Calculated properties

Formula & Space group & System & Theory & Remark & Result \\
\hline
Ca2GaNbO6 & R3 & no spin & r2SCAN & - & atomic volume 12 Å3/atom \\
TiH & No. 225 & - & PBEsol & - & heat of formation -0.4 eV per atom \\
Li$_3$AgS$_2$ & No. 72 & - & HSE06 & - & calculated smallest direct gap 3.19 eV; ρ 3.09 g/cc; E$_{compound}$ − E$_{competing}$ phases 10 meV atom⁻¹ \\
Lu2Sc2NH4 & P-3m1 & wavelength: 720, thickness: 10 & PBE & - & CIELAB chroma 9; integrated solar absorptance A$_{sol}$ of an optically flat surface 56 %; T$_{vis}$ (daylight, 10 nm thick film) 44 %; width of the hyperbolic energy window 0.08 eV; reflectance difference between polarizations at 720 nm 2 points \\
Li$_7$Zn$_5$Ge$_3$ & No. 215 & - & r2SCAN & - & E$_{compound}$ − E$_{competing}$ phases 35 meV atom⁻¹; DOS at the Fermi level 0.16 per eV per atom \\
CaRe$_2$Si$_2$ & No. 139 & - & r2SCAN+rVV10 & - & heat of formation -0.3 eV per atom \\
Li$_2$AgPb & No. 216 & - & r2SCAN with spin-orbit coupling & - & average band spin splitting at the Fermi energy calculated with r2SCAN 112 meV \\
ScInPb$_6$ & No. 225 & - & r2SCAN+rVV10 & - & magnetic moment 0.0 μ_B/atom \\
BaCu$_2$Te$_2$ & No. 62 & - & r2SCAN & - & high-frequency dielectric constant ε$_∞$ 10.33; minimum optical phonon frequency at q = 0 19 cm-1; top of the phonon spectrum at Γ with the LO–TO correction applied 167 cm-1 \\
KZnP & P63/mmc & - & HSE06 & - & calculated bandgap 1.6 eV \\
Hg$_2$HfCl$_6$ & No. 2 & - & rev-vdW-DF2 & - & ρ 5.41 g/cc \\
MnAs$_2$O$_6$ & No. 162 & - & r2SCAN+U & - & atomic volume 10 Å3/atom \\
NaSnP & P63mc & - & optB86b-vdW & - & heat of formation -0.3 eV per atom \\
Ca3SnN & Pnma & - & r2SCAN+rVV10 & - & heat of formation -1.0 eV per atom \\
Sr2Pd2In & C2/c & - & r2SCAN+rVV10 & - & heat of formation -0.7 eV per atom \\
NaSm(CO3)2 & R-3 & - & HSE06 & 4f levels left out & calculated smallest direct gap 6.73 eV \\
Pd$_2$GaAl & No. 225 & wavelength: 633, thickness: 10 & PBEsol & - & minimum principal-axis plasma energy ħω_p,min 7.89 eV; ratio of the second-largest to the largest principal plasma energy 1; 633 nm reflectivity 57 %; Q$_{LSP}$ (−ε′/ε″) at 633 nm 0.98; color coordinate L* 67; a* 16 \\
Ti$_4$In$_2$CN & No. 164 & - & r2SCAN & - & ρ 6.32 g/cc; E$_{compound}$ − E$_{competing}$ phases -2 meV atom⁻¹; cohesive energy (E$_{coh}$) 5.50 eV per atom; DOS at the Fermi level 0.42 per eV per atom \\
Mg$_3$ScO$_3$N & No. 123 & - & a calculation of effective masses (r2SCAN on HSE06's structure, without spin-orbit coupling) & - & vertical energy spacing from the valence band edge to the next band below 0.00 eV; closest approach in energy of the next band to the lowest conduction band in the vicinity of the CBM 1.92 eV; minimum energy spacing between the highest and second-highest valence bands near the band edge 0.00 eV; larger of mean m$_e$* and mean m$_h$* at the r²SCAN level 0.37 mₑ \\
AgAuI2 & C2 & - & LDA & - & magnetic moment 0.0 μ_B/atom \\
Mg5HgIn3Al & P4mm & - & r2SCAN, from the optical spectrum & - & ħω_p (Drude) 8.45 eV \\
pilsenite (Bi$_4$Te$_3$) & - & - & r2SCAN & - & average Te 3d5/2 screening shift 0.45 eV \\
FeIr$_3$ & No. 65 & - & r2SCAN & - & magnetic moment 0.0 μ_B/atom \\
Ni$_2$SbTe & No. 187 & - & r2SCAN+rVV10, for the best-conducting or the mean polarisation & - & E$_{pl}$ of the lowest plasmon mode (best-conducting or average polarization) 18.91 eV \\